Computed values

HfZrO4 (Cmmm), Cu on Zr's site
functional: r2SCAN
Q_Bader(Cu), q = +3: 1.52 e
Q_Bader(Cu), q = +2: 1.49 e
Q_Bader(Cu), q = -1: 1.50 e
Q_Bader(Cu), q = -2: 1.29 e
Q_Bader(Cu), q = -3: 0.85 e